First-principles data

We ran r2SCAN+rVV10 on mercury beryllium telluride (Hg2BeTe3) (#9) and found that its D_calc is 7.33 g/cm³, its energy above the lowest-energy combination of other phases is 17 meV atom⁻¹ and its crystal binding energy relative to isolated atoms is 2.37 eV per atom.